First-principles data

[HSE06] near-interface In_Hf in an a-HfO₂/a-InGaZn₄O₇ stack, interface 2, depth 6.0 Å into a-HfO₂, 6 oxygen neighbors (remark: one site in one model; shallow levels aren't counted): thermodynamically stable charge state with EF at the valence band maximum of amorphous InGaZn₄O₇ = 1 e, thermodynamically stable charge state for EF at the a-InGaZn₄O₇ CBM = -1 e